Compound  Space group  System  Functional  Remark  Calculated Eg [eV]
Zn5Ge3O8  Cm  -  r2SCAN  -  0.0
K3NaCrCl6  R-3m  at 8 GPa  HSE06  doubtful: the run may have ended in a false, metastable or unconverged electronic or spin state  0.0